Calculations on Na2CaMgSb2 (space group Pmc21) with r2SCAN+rVV10 yield a calculated E_g^dir of 1.36 eV and a calculated band gap in the presence of spin-orbit coupling of 1.16 eV.
Calculations on the 99Ru Mössbauer spectrum of RuIr3O8 (space group Immm, orthorhombic) with r2SCAN yield a Ru Mössbauer isomer shift with respect to ruthenium metal of -0.29 mm/s, an eQV_zz(Ru) of 0.90 mm/s, an EFG V_zz (Ru) of 11.6 ×10²¹ V/m² and an EFG asymmetry parameter η at the Ru site of 0.90.
Calculations on vanadium dioxide(M) with r2SCAN+U yield a hole eff. mass (32° from bc-plane normal) of 1.6 mₑ, a hole effective mass at 32 degrees from the crystallographic c direction of 4.8 mₑ and a b-axis hole mass m_h,b of 6.7 mₑ.
Calculations on Gd2(CN2)NBr (space group Cmmm, orthorhombic) with r2SCAN yield an elastic tensor component C11 of 134 GPa, an elastic tensor component C12 of 59.4 GPa, an elastic tensor component C13 of 50.5 GPa, an elastic tensor component C22 of 181 GPa, an elastic tensor component C23 of 61.2 GPa and an elastic tensor component C33 of 149 GPa.
Calculations on BaPt4Zn9 (space group I4/mcm) with r2SCAN yield a calculated band gap in the presence of spin-orbit coupling of 0.00 eV.
Calculations on HfFeIn5 (space group P4/mmm) with r2SCAN yield an orbital-resolved DOS at E_F for Hf 5d (eV⁻¹ per Hf atom) of 0.65, an orbital-resolved DOS at E_F for Fe 3d (eV⁻¹ per Fe atom) of 0.86, an orbital-resolved DOS at E_F for In 5s (eV⁻¹ per In atom) of 0.048 and an orbital-resolved DOS at E_F for In 5p (eV⁻¹ per In atom) of 0.19.
Calculations on HoPo (space group Fm-3m) with r2SCAN+rVV10 yield an absorption cross section per unit volume of a small sphere in water from 400 to 700 nm of 24 μm²/μm³ and an absorption cross section per unit volume of a small sphere in water from 700 to 1350 nm of 15 μm²/μm³.
Calculations on potassium thorium phosphate (space group C2/c, monoclinic) with r2SCAN yield an elastic tensor component C11 of 167 GPa, an elastic tensor component C12 of 54.0 GPa, an elastic tensor component C13 of 48.8 GPa, an elastic tensor component C22 of 207 GPa, an elastic tensor component C23 of 64.6 GPa and an elastic tensor component C33 of 142 GPa.
Calculations on Rb3Sc(OH)6 (space group R-3c) with r2SCAN yield an EFG V_zz (Rb) of 6.41 ×10²¹ V/m², an EFG asymmetry parameter η at the Rb site of 0.62, an absolute value of eQV_zz/h at the rubidium nucleus of 20.7 MHz, a highest Rb NQR frequency of 11.0 MHz, an EFG V_zz (Sc) of -0.78 ×10²¹ V/m² and an EFG asymmetry parameter η at the Sc site of 0.00.
With r2SCAN, we obtain for Ba2Mg6Ag3 (space group P-62m, hexagonal) an absorption cross section per unit volume of a small sphere in water from 400 to 700 nm of 27 μm²/μm³ and an absorption cross section per unit volume of a small sphere in water from 700 to 1350 nm of 3.4 μm²/μm³.
Calculations on LaAgSn (space group P6_3mc, hexagonal) with r2SCAN yield a N(E_F) of 0.082 per eV per atom.
Calculations on Y3Rh9Sn3As2 (space group P-62m, hexagonal) with r2SCAN yield a nearest-neighbour bond length d(Rh–As) of 2.47 Å, a nearest-neighbour bond length d(Rh–Sn) of 2.73 Å and a nearest-neighbour bond length d(Y–Rh) of 2.88 Å.
Calculations on C14H18N2O (space group P-1, triclinic) with r2SCAN+rVV10 yield a bulk modulus B of 12 GPa.
With r2SCAN, we obtain for SrAgW2O8 (space group P-1, triclinic) a ΔE_hull of 41 meV per atom, an E_coh of 5.82 eV per atom, a theoretical density of 6.84 g/cm3 and an E_form (SOC) of -2.197 eV per atom.
With r2SCAN, we obtain for Sr2Rh4InBi3 (space group P-4m2, tetragonal) an EFG V_zz (Sr) of -0.83 ×10²¹ V/m², an EFG asymmetry parameter η at the Sr site of 0.62, an absolute value of eQV_zz/h at the strontium nucleus of 6.14 MHz, a highest Sr NQR frequency of 0.990 MHz, an EFG V_zz (In) of -4.07 ×10²¹ V/m² and an EFG asymmetry parameter η at the In site of 0.00.
Calculations on SrNi5B2 (space group Immm, orthorhombic) with r2SCAN yield a n(Ni 3d) per atom summed over filled states of 8.9, a mean energy of the filled nickel 3d states measured from the Fermi level of -2.08 eV, a n(B 2p) per atom summed over filled states of 2.8 and a mean energy of the filled boron 2p states measured from the Fermi level of -4.12 eV.